Calculated properties

Task: estimate the DFT (PBE) result for a 2D sheet of LiBiBr₄ (-0.5% equibiaxial in-plane strain).
Answer: electron affinity (EA) 4.53 eV

Q: What does DFT-LDA give for a 2D sheet of HfZrS₄ (+2.4% uniaxial strain along the shortest lattice vector)?
A: The electron affinity (EA) is 5.49 eV.

Q: What does optB88-vdW give for a 2D sheet of GeS (remark: doubtful: it relaxed to a cell whose proportions differ from the given one's by over 8%)?
A: The electron affinity (EA) is 3.48 eV.

Q: What does DFT (PBEsol) give for a 2D sheet of MoCl₃ (+3.6% equibiaxial in-plane strain)?
A: The electron affinity (EA) is 4.89 eV.